We ran DFT (r2SCAN) on the (As<sub>Si</sub> + N<sub>Si</sub>) complex in Si-I (charge 0, C3v symmetry, atom: the defect's N, with 3 Si as neighbours) and found that its on-site force constant along the stiffest axis (all other atoms fixed) is 20.0 eV/Å², its self-force constant along the middle principal axis with the rest of the lattice frozen is 19.5 eV/Å² and its minimum principal value of the onsite force-constant tensor Φ<sub>ii</sub> (all other atoms clamped) is 5.95 eV/Å². We ran DFT (r2SCAN) on the (H<sub>i</sub> + O<sub>i</sub>) complex in polar orthorhombic HfO<sub>2</sub> in #29 (charge +1, at a 3-fold site of O, C1 symmetry, atom: the defect's O, with 1 O and 3 Hf as neighbours) (remark: the structure may be metastable in r2SCAN) and found that its on-site force constant along the stiffest axis (all other atoms fixed) is 31.3 eV/Å², its self-force constant along the middle principal axis with the rest of the lattice frozen is 19.0 eV/Å² and its minimum principal value of the onsite force-constant tensor Φ<sub>ii</sub> (all other atoms clamped) is 4.76 eV/Å². When the (Al<sub>Si</sub> + Mg<sub>Si</sub>) complex in α-quartz SiO<sub>2</sub> in #154 (charge -1, C1 symmetry, atom: the defect's Al, with 4 O as neighbours) is calculated with DFT (r2SCAN), the on-site force constant along the stiffest axis (all other atoms fixed) is 42.8 eV/Å², the self-force constant along the middle principal axis with the rest of the lattice frozen is 29.4 eV/Å² and the minimum principal value of the onsite force-constant tensor Φ<sub>ii</sub> (all other atoms clamped) is 17.5 eV/Å². We ran DFT (r2SCAN) on the (Zr<sub>In</sub> + O<sub>i</sub>) complex in cubic In<sub>2</sub>O<sub>3</sub> (charge +1, C1 symmetry, atom: the defect's O, with 1 O, 1 Zr and 1 In as neighbours) and found that its on-site force constant along the stiffest axis (all other atoms fixed) is 29.8 eV/Å², its self-force constant along the middle principal axis with the rest of the lattice frozen is 16.2 eV/Å² and its minimum principal value of the onsite force-constant tensor Φ<sub>ii</sub> (all other atoms clamped) is 3.49 eV/Å². We ran DFT (r2SCAN) on O<sub>i</sub> in rutile SnO<sub>2</sub> (charge +1, C1 but nearly C2 symmetry, atom: the defect's O, with 1 O and 2 Sn as neighbours) and found that its on-site force constant along the stiffest axis (all other atoms fixed) is 40.2 eV/Å², its self-force constant along the middle principal axis with the rest of the lattice frozen is 11.6 eV/Å² and its minimum principal value of the onsite force-constant tensor Φ<sub>ii</sub> (all other atoms clamped) is 2.07 eV/Å². We ran DFT (r2SCAN) on the (B<sub>Si</sub> + P<sub>Si</sub>) complex in β-Si<sub>3</sub>N<sub>4</sub> in #176 (charge 0, C1 symmetry, atom: the defect's P, with 4 N as neighbours) and found that its on-site force constant along the stiffest axis (all other atoms fixed) is 49.4 eV/Å², its self-force constant along the middle principal axis with the rest of the lattice frozen is 41.3 eV/Å² and its minimum principal value of the onsite force-constant tensor Φ<sub>ii</sub> (all other atoms clamped) is 40.0 eV/Å². When the (B<sub>Si</sub> + C<sub>i</sub>) complex in 4H-SiC (4H polytype, charge +1, Cs symmetry, atom: the defect's C, with 1 B and 2 C as neighbours) is calculated with DFT (r2SCAN), the on-site force constant along the stiffest axis (all other atoms fixed) is 51.1 eV/Å², the self-force constant along the middle principal axis with the rest of the lattice frozen is 33.9 eV/Å² and the minimum principal value of the onsite force-constant tensor Φ<sub>ii</sub> (all other atoms clamped) is 19.3 eV/Å². When the (Va<sub>Zr</sub> + H<sub>i</sub>) complex in ordered Hf<sub>0.5</sub>Zr<sub>0.5</sub>O<sub>2</sub> in #7 (polar orthorhombic phase, Hf and Zr in alternate (001) planes, charge -1, C1 symmetry, atom: the defect's H, with 1 O as neighbours) is calculated with DFT (r2SCAN), the on-site force constant along the stiffest axis (all other atoms fixed) is 43.5 eV/Å², the self-force constant along the middle principal axis with the rest of the lattice frozen is 3.67 eV/Å², the minimum principal value of the onsite force-constant tensor Φ<sub>ii</sub> (all other atoms clamped) is 1.11 eV/Å² and the harmonic zero-point energy difference (H minus D) is 88 meV.